zinc-blende InP (F-43m), substitutional Re on the In site, charge state 0, 1×10²⁰ defects per cm³; PBEsol (partly with r²SCAN force constants) + T-matrix and Boltzmann transport (remark: the same calculation in r2SCAN missed its lab check; from a small supercell, whose images affect the defect strongly); reduction in lattice thermal conductivity at 300 K: 47 %; added lattice thermal resistivity Δ(1/κL) at 300 K: 17 m K/kW
4H-SiC, B interstitial, 4H, q = +1, n_def = 1×10²⁰ cm⁻³, without phonon-carrier scattering, isotropic average; HSE06 (partly with r²SCAN force constants) + T-matrix and Boltzmann transport (remark: the same calculation in r2SCAN missed its lab check on dopants that give free carriers; the defect's scattering is probably a little low; from a small supercell, whose images affect the defect strongly); reduction in lattice thermal conductivity at 300 K: 39 %; added lattice thermal resistivity Δ(1/κL) at 300 K: 1.4 m K/kW
α-Al2O3 (R-3c), substitutional F on the O site, direction-averaged, q = +1, n_def = 1e20 cm⁻³, carrier-phonon scattering not included; HSE06 (partly with r²SCAN force constants) + T-matrix and Boltzmann transport (remark: the same calculation in r2SCAN missed its lab check on dopants that give free carriers; the defect's scattering is probably a little low); reduction in lattice thermal conductivity at 300 K: 6.3 %; added lattice thermal resistivity Δ(1/κL) at 300 K: 1.8 m K/kW
zinc-blende GaAs (F-43m), Cd on Ga's site, charge -1, no free-carrier scattering, 1e20 defects/cm³; PBEsol (partly with r²SCAN force constants) + T-matrix and Boltzmann transport (remark: the same calculation in r2SCAN missed its lab check on dopants that give free carriers; the defect's scattering is probably a little low); reduction in lattice thermal conductivity at 300 K: 34 %; added lattice thermal resistivity Δ(1/κL) at 300 K: 15 m K/kW
Ga1 In1 O4 Zn1 (R3m), substitutional Ge on the Zn site, orientationally averaged, ordered configuration, 1×10²⁰ cm⁻³ defects in the +2 charge state, without scattering by free carriers; HSE06 (partly with r²SCAN force constants) + T-matrix and Boltzmann transport (remark: the same calculation in r2SCAN missed its lab check on dopants that give free carriers; the defect's scattering is probably a little low; the real, disordered material conducts heat much less well; probably a little high, from the phonon mesh); reduction in lattice thermal conductivity at 300 K: 17 %; added lattice thermal resistivity Δ(1/κL) at 300 K: 8.3 m K/kW
diamond (C), substitutional H impurity, 1 × 10²⁰ defects per cm³ in the -1 charge state, 2 unpaired spins each, hydrogen displaced from the lattice site on relaxation, excluding scattering by free carriers; HSE06 (partly with r²SCAN force constants) + T-matrix and Boltzmann transport (remark: the same calculation in r2SCAN missed its lab check on dopants that give free carriers; leaves out scattering by the defect's spin or reorientation; from a small supercell, whose images affect the defect strongly); reduction in lattice thermal conductivity at 300 K: 66 %; added lattice thermal resistivity Δ(1/κL) at 300 K: 0.73 m K/kW
zinc-blende GaP (F-43m), Zn interstitial, net charge +2 per defect, number density 1 x 10^20/cm^3, scattering by free charge carriers excluded; r²SCAN + T-matrix and Boltzmann transport (remark: this method missed its lab check on dopants that give free carriers; the defect's scattering is probably a little low); reduction in lattice thermal conductivity at 300 K: 63 %; added lattice thermal resistivity Δ(1/κL) at 300 K: 16 m K/kW
Mg1 O1 (Fm-3m), substitutional B on the Mg site, 1×10²⁰ cm⁻³ defects in the -1 charge state, B displaced from the lattice site on relaxation, without phonon–carrier scattering; HSE06 (partly with r²SCAN force constants) + T-matrix and Boltzmann transport (remark: the same calculation in r2SCAN missed its lab check on dopants that give free carriers; the defect's scattering is probably a little low); reduction in lattice thermal conductivity at 300 K: 32 %; added lattice thermal resistivity Δ(1/κL) at 300 K: 8.7 m K/kW
wurtzite AlN (P63mc), Fe on Al's site, charge +1, 4 unpaired electrons, no free-carrier scattering, 1e20 defects/cm³, averaged over directions; r²SCAN + T-matrix and Boltzmann transport (remark: this method missed its lab check on dopants that give free carriers; the defect's scattering is probably a little low; leaves out scattering by the defect's spin or reorientation; sensitive to a small gap between the defect's levels); reduction in lattice thermal conductivity at 300 K: 56 %; added lattice thermal resistivity Δ(1/κL) at 300 K: 3.7 m K/kW
wurtzite ZnO (P63mc), substitutional In on the Zn site, direction-averaged, q = +1, n_def = 1e20 cm⁻³, carrier-phonon scattering not included; PBEsol (partly with r²SCAN force constants) + T-matrix and Boltzmann transport (remark: the same calculation in r2SCAN missed its lab check on dopants that give free carriers; the defect's scattering is probably a little low); reduction in lattice thermal conductivity at 300 K: 23 %; added lattice thermal resistivity Δ(1/κL) at 300 K: 6.3 m K/kW
wurtzite GaN (P63mc), interstitial H, charge -1, no free-carrier scattering, 1e20 defects/cm³, averaged over directions; HSE06 (partly with r²SCAN force constants) + T-matrix and Boltzmann transport (remark: the same calculation in r2SCAN missed its lab check on dopants that give free carriers; the defect's scattering is probably a little low); reduction in lattice thermal conductivity at 300 K: 34 %; added lattice thermal resistivity Δ(1/κL) at 300 K: 2.1 m K/kW
diamond cubic Si (Fd-3m), substitutional Mn impurity, neutral charge state, spin moment 3 μB, defect density 1×10²⁰ cm⁻³; HSE06 (partly with r²SCAN force constants) + T-matrix and Boltzmann transport (remark: the same calculation in r2SCAN missed its lab check; leaves out scattering by the defect's spin or reorientation; rough, as its electronic state depends on the k-points); reduction in lattice thermal conductivity at 300 K: 74 %; added lattice thermal resistivity Δ(1/κL) at 300 K: 16 m K/kW
zinc-blende Ge0.5Si0.5, substitutional Nb on the Ge site, ordered configuration, -1 charge state, 2 unpaired spins, carrier scattering excluded, defect density 1e20 cm⁻³; r²SCAN + T-matrix and Boltzmann transport (remark: this method missed its lab check on dopants that give free carriers; leaves out scattering by the defect's spin or reorientation; the real, disordered material conducts heat much less well); reduction in lattice thermal conductivity at 300 K: 61 %; added lattice thermal resistivity Δ(1/κL) at 300 K: 12 m K/kW
B1 N1 (F-43m), F interstitial, net charge -1 per defect, number density 1 x 10^20/cm^3, scattering by free charge carriers excluded; HSE06 (partly with r²SCAN force constants) + T-matrix and Boltzmann transport (remark: the same calculation in r2SCAN missed its lab check on dopants that give free carriers; the defect's scattering is probably a little low); reduction in lattice thermal conductivity at 300 K: 58 %; added lattice thermal resistivity Δ(1/κL) at 300 K: 1.5 m K/kW
cubic BAs, substitutional Al on the B site, charge state 0, 1×10²⁰ defects per cm³; r²SCAN + T-matrix and Boltzmann transport (remark: this method missed its lab check); reduction in lattice thermal conductivity at 300 K: 87 %; added lattice thermal resistivity Δ(1/κL) at 300 K: 4.5 m K/kW